AuK2Pt3 (space group Cmcm) by r2SCAN meta-GGA → volume per atom 20.3 Å³/atom